Computed values

Within r2SCAN meta-GGA, TiNbCAs (P-6m2) is found to have a resistivity ρ at 300 K of 44.6 μΩ-cm. Within PET-OMAD-S (machine-learned potential), In2S2Te (I41md) is found to have a G_Hill of 11.03 GPa, a Hill-averaged Young's modulus of 27.48 GPa, a stiffness matrix element C11 of 46.63 GPa, a stiffness matrix element C12 of 2.38 GPa, a stiffness matrix element C13 of 9.71 GPa and a stiffness matrix element C33 of 27.71 GPa. Within HSE06 hybrid DFT, BaMg2Zn (R3m) is found to have a theoretical bandgap energy of 0.00 eV. TaPd (P4/nmm) (-1.6% uniaxial strain along [100]) was studied in EAM (force field), where its volume per atom equals 17.1 Å^3/atom. Within r2SCAN meta-GGA, Mg8NiRh3 (C2/m) is found to have an average distance between Rh and its 8 nearest neighbours of 2.657 Å and an average distance between Ni and its 8 nearest neighbours of 2.654 Å. Within MACE-MPA-0+D3(BJ) (machine-learned potential), LaPtI (P-3m1) is found to have a lowest zone-centre optic mode frequency (negative when imaginary) of 37.87 cm^-1. Rh4Sn3Pb5 (P-43m) was studied in MACE-MPA-0 (machine-learned potential), where its vt (polycrystal) equals 1.401 km s⁻¹ and its Debye temperature from elastic wave velocities equals 163.1 K. Within mTASK, LiTaO2 (P63/mmc) is found to have a theoretical bandgap energy of 2.37 eV. blue gold (AuIn2) (-0.8% uniaxial strain along [111]) was studied in r2SCAN meta-GGA (remark: without LO-TO splitting), where its maximum zone-center phonon frequency (no LO-TO splitting) equals 120 cm^-1. Ti3NiPd2Ge3 (Amm2) (+1.5% uniaxial strain along [100]) was studied in DFT (PBEsol), where its N(E) within ~0.2 eV of EF equals 0.582 states/eV per atom, its E_strain equals 1.511 meV/atom and its uniaxial stress (+ tensile, − compressive) equals 2.099 GPa. Within DFT (PBEsol), In3AlAsSb3 (P3m1) is found to have a N(E) within ~0.2 eV of EF of 0.039 states/eV per atom, a G_Hill of 22.71 GPa, a Hill-averaged Young's modulus of 58.80 GPa, a stiffness matrix element C11 of 79.96 GPa, a stiffness matrix element C12 of 35.29 GPa and a stiffness matrix element C13 of 25.98 GPa. ordered Na0.25Li1.75O (Imm2) was studied in HISS, where its conduction-band effective mass equals 0.57 m_0. MoV2S6 (R-3) (on the lattice of MoSn2S6) was studied in PBEsol+DMFT, where its maximum long-time d-shell magnetic moment in the paramagnetic phase equals 1.976 μB and its highest instantaneous on-site magnetic moment of the d electrons equals 2.504 μB. Within r2SCAN meta-GGA, SrMg4SO4 (C2/m) is found to have a theoretical density of 3.595 g/cc, a mean nearest-neighbour distance of 2.133 Å, an a-axis length of 11.30 Å, a lattice parameter b of 3.229 Å, a c-axis lattice parameter of 7.839 Å and a β (conventional cell) of 114.9 degrees. Within PET-OMat-S (machine-learned potential), Ca4AuZn (P4/mmm) is found to have a heat of formation of -0.38 eV atom⁻¹. Sr2HgO3 (R-3m) was studied in r2SCAN meta-GGA (remark: without LO-TO splitting), where its maximum zone-center phonon frequency (no LO-TO splitting) equals 669 cm^-1. Ba2HfZrO6 (Fm-3m) (at 20 GPa) was studied in DD-r²SCANH, where its theoretical bandgap energy equals 5.90 eV. Within HSE06 hybrid DFT, NiCoSe2 (R-3m) is found to have a net spin moment of 0.25 μ_B/atom. TlCdInCl6 (P312) (on the lattice of TlHgInCl6) was studied in DFT (PBEsol) (remark: without LO-TO splitting), where its maximum zone-center phonon frequency (no LO-TO splitting) equals 258 cm^-1. Cd4STe3 (R3m) was studied in r2SCAN meta-GGA, where its lowest zone-centre optic mode frequency (negative when imaginary) equals 23.87 cm^-1. WPt2 (Immm) (+3% biaxial strain in the (001) plane, other dimensions held) was studied in r2SCAN meta-GGA, where its mean nearest-neighbour distance equals 2.743 Å, its shortest bond length from Pt to its first coordination sphere equals 2.720 Å and its distance from Pt to its farthest first-shell neighbor equals 2.869 Å. MoRu2Co (P4/mmm) was studied in r2SCAN meta-GGA, where its resistivity ρ at 300 K equals 13.4 μΩ-cm. Within DFT (PBEsol), CdHg2ZnTeS3 (Amm2) (+2.25% shear strain between [010] and [001]) (remark: without LO-TO splitting) is found to have a maximum zone-center phonon frequency (no LO-TO splitting) of 287 cm^-1. In4GaP2Sb3 (R3m) (+2.4% biaxial strain in the (0001) plane) was studied in HSE06 hybrid DFT, where its volume per atom equals 31.0 Å^3/atom. Within r²SCAN+D3(BJ)-ATM, ilmenite-type MgGeO3 (R-3) is found to have a lowest zone-centre optic mode frequency (negative when imaginary) of 206.2 cm^-1, a direction-averaged optical dielectric constant of 3.372, a n∞ (orientational average) of 1.836 and a birefringence (ne − no) of -0.081. In experiments on MgGeO3 (phase not stated), the refractive index is 1.741 (at 589 nm, least principal value). Within PET-OMAD-S (machine-learned potential), BaSrBi2S5 (Cm) is found to have a G_Hill of 18.43 GPa, a Hill-averaged Young's modulus of 49.31 GPa, a maximum phonon frequency at Γ (simulation cell) of 267.6 cm^-1, a Poisson's ratio from the Hill-averaged bulk and shear moduli of 0.338, a polycrystalline P-wave velocity of 3.817 km s⁻¹ and a vt (polycrystal) of 1.890 km s⁻¹. Cd2SnO4 (C2/m) was studied in r²SCAN+D3(BJ)-ATM, where its theoretical smallest valence-to-conduction band gap at the same k-point equals 1.146 eV. YPd2Al3 (P6/mmm) was studied in r2SCAN meta-GGA, where its ρ × λ parallel to the c axis equals 12.90 10⁻¹⁶ Ω m². Within BLYP, Ta4CuAl3 (P3m1) is found to have a N(E) within ~0.2 eV of EF of 0.738 states/eV per atom. Sr3CoO6 (C2/m) (on the lattice of Ba3CoO6) was studied in DFT-LDA, where its net spin moment equals 0.29 μ_B/atom. ZrMn3CoCu (R3m) was studied in DFT-LDA, where its net spin moment equals 0.00 μ_B/atom. CaPdAgGa (R3m) was studied in HSE06 hybrid DFT (remark: doubtful: it includes the strain energy of another functional's geometry), where its heat of formation equals -0.54 eV atom⁻¹.